When the (11-20) RbScGeBr6 surface in P312 (10.5 Å film) is calculated with DFT-HSE06, the calculated direct band gap is 3.791 eV.